With r2SCAN+rVV10, we obtain for CaLa2ScSe4 (P2/m) a volume of 25.3 Å³ per atom.

Calculations on SrCu2GeSe4 (Ama2, No. 40) with r2SCAN yield a quadrupole coupling size (Cu) of 10.4 MHz, a highest NQR line (Cu) of 5.66 MHz, a field gradient Vzz (Ge) of -1.80 ×10²¹ V/m², a field gradient's asymmetry (Ge) of 0.16, a quadrupole coupling size (Ge) of 8.53 MHz and a highest NQR line (Ge) of 1.42 MHz.